First-principles data

Crystal & Space group & Theory & Result \\
\hline
Mn$_2$NiHgAl$_4$ & Pmmm & LDA & DOS near E$_F$ (about ±0.2 eV) 0.506 states/eV per atom; spin polarization near E$_F$ -0.98 %; maximum local spin moment 2.769 Bohr magnetons \\
cubic Laves phase LaNi$_2$ & - & LDA & DOS near E$_F$ (about ±0.2 eV) 0.588 states/eV per atom \\